MgZn3Se4 (magnesium zinc selenide) (P-43m)
functional: a calculation of effective masses (r²SCAN on HSE06's structure, without spin-orbit coupling)
separation ΔE between the top valence band and the next lower band at the hole band edge: 0.00 eV

MgIrBr6 (magnesium iridium bromide) (C2)
functional: DFT-r2SCAN
site magnetic moment (max.): 0.46 Bohr magnetons
magnetic polarization J: 0.05 T
energy of the lowest non-ferromagnetic order relative to the ferromagnetic state: 6 meV per magnetic atom

intermetallic Sc4RhIn (F-43m), wavelength: 633, thickness: 10
functional: PBEsol, from the optical spectrum
plasma frequency of the conduction electrons: 1.08 eV

intermetallic TaAu3 (Pm-3m)
functional: DFT-r2SCAN
enthalpy of formation: 0.29 eV per atom

La4Ni2InB6 (lanthanum nickel indium boride) (Cmmm)
functional: DFT-r2SCAN
V/N: 17.4 Å³/atom

Ag2SiO3 (P2_12_12_1)
functional: DFT-r2SCAN
volumetric mass density: 6.01 g/cc
signed distance to the hull of all other phases (positive above): 13 meV per atom
energy of cohesion: 4.73 eV per atom
experiment: density 6070 kg/m³ (orthorhombic)

SrMg2As2 (strontium magnesium arsenide) (P-3m1)
functional: DFT-HSE06
calculated Eg (direct): 2.32 eV

Ba3Si2As4 (C2/c)
functional: DFT-r2SCAN
r2SCAN high-frequency relative permittivity: 8.56

intermetallic Na2Sr3Pt (Cmmm)
functional: DFT-r2SCAN
V/N: 41.8 Å³/atom

Sc2Zr5O13 (R3), (0001) surface
functional: DFT-r2SCAN
γ_surf: 1.08 J m-2

monoclinic Ga2O3, temperature: 300
functional: DFT-PBEsol
phonon thermal conductivity κph in the best heat-conducting direction at 300 K (Boltzmann transport, PBEsol functional): 20.90 W/m·K
κl,avg (300 K, isotopically pure, BTE, PBEsol): 16.39 W/m·K
relative contribution of four-phonon processes to the scattering of heat-carrying modes at 300 K, from the Boltzmann transport equation with the PBEsol functional: 5.3 %
PBEsol BTE phonon MFP at 50% thermal conductivity accumulation at 300 K: 65.0 nm
lattice thermal conductivity along the a axis at 300 K from the Boltzmann transport equation with the PBEsol functional: 12.38 W/m·K
BTE-calculated LTC parallel to the b axis at 300 K using the PBEsol functional: 20.90 W/m·K
experiment: thermal conductivity 0.2 W/(cm K) (β)

Fe9ZnGe2 (iron zinc germanide) (P4/mmm), (113) surface plane
functional: DFT-r2SCAN
E_vac − EF: 4.71 eV

MnNi6As (P4/mmm)
functional: r²SCAN+rVV10
intermediate-to-maximum principal plasma frequency ratio: 0.97
fraction of incident solar radiation absorbed by a flat surface: 36 %
daylight transmittance at a film thickness of 10 nm: 17 %
plasmonic FOM (−Re ε/Im ε) at 1550 nm: 0.00
reflectance (1550 nm): 66 %
variation of reflectance R with polarisation at 1550 nm: 4 points

CuIn2AsS2 (I-4m2)
functional: HSE06 with spin-orbit coupling
E_inv (HSE06, negative for inverted bands): 0.63 eV

Ca2V2O7 (calcium vanadium oxide) (P-1), (001) surface plane
functional: DFT-r2SCAN
γ_surf: 0.51 J m-2

Ba2InPb (Amm2)
functional: r²SCAN+rVV10
energy width of the hyperbolic regime: 0.13 eV
C*ab: 1
CIELAB L*: 74.1
a* value: -1
CIE 1976 colour parameter b*: -1
minimum ħω_p over polarizations: 0.67 eV

Ga2TeSe2 (I4_1md)
functional: DFT-r2SCAN
volumetric mass density: 4.84 g/cc
signed distance to the hull of all other phases (positive above): -18 meV per atom
energy of cohesion: 3.22 eV per atom

intermetallic VCo4Ga3 (I4/mmm)
functional: DFT-r2SCAN
intermediate-to-maximum principal plasma frequency ratio: 1
fraction of incident solar radiation absorbed by a flat surface: 46 %
daylight transmittance at a film thickness of 200 nm: 0.00 %
plasmonic FOM (−Re ε/Im ε) at 555 nm: 0.00
reflectance (555 nm): 53 %
variation of reflectance R with polarisation at 555 nm: 2 points

1T-PdTe2
functional: vdW-DF3-opt2
total magnetic moment per atom: 0.00 μB per atom

lautite (CuAsS) (Pnma)
functional: r²SCAN+rVV10, from the Fermi surface
average plasma frequency ωp: 0.33 eV

Hg2ZnS3 (Cmc21)
functional: an optimally tuned hybrid with spin-orbit coupling
calculated bandgap energy: 1.46 eV

intermetallic BaRh2Ga3 (Cmcm), (010) surface plane
functional: DFT-r2SCAN
γ_surf: 1.04 J m-2

intermetallic Th2Rh2Cd (P4/mbm)
functional: rev-vdW-DF2
total magnetic moment per atom: 0.00 μB per atom

La2Co2Cl (lanthanum cobalt chloride) (P-6m2)
functional: DFT-r2SCAN
remark: the magnetic order is undecided
total magnetic moment per atom: 0.51 μB per atom

BaZn2(BO3)2 (P212121), wavelength: 213, thickness: 1000, diameter: 30, bias: 2, gap: G0W0, bands: semilocal
functional: G0W0 from r²SCAN, with r²SCAN's spin-orbit correction
calculated band gap energy Eg of the photodiode material: 6.22 eV

Ag2CdSiTeS3 (Cm)
functional: DFT-r2SCAN
total magnetic moment per atom: 0.00 μB per atom

wurtzite CdSe (P63mc)
functional: r²SCAN's bands fitted to HSE06's (with spin-orbit coupling)
input bandgap (HSE06+SOC): 1.41 eV

BiCuMg30O32 (bismuth copper magnesium oxide) (P4/mmm), (100) surface plane
functional: DFT-r2SCAN
remark: may be polar
γ_surf: 0.86 J m-2

intermetallic Ca2HgTl (Fm-3m)
functional: r²SCAN, from the Fermi surface
average plasma frequency ωp: 6.20 eV

Sn7GeO16 (Immm)
functional: DFT-r2SCAN
κL along the highest-κ direction at 300 K (r2SCAN, BTE): 28.99 W/m·K

spinel Lu2MgS4
functional: time-dependent r²SCAN
position of the main maximum of −Im(1/ε) in TD-DFT: 18.5 eV

intermetallic Hf2RuAl3 (P6_3/mmc), (11-20) surface plane
functional: DFT-r2SCAN
γ_surf: 2.04 J m-2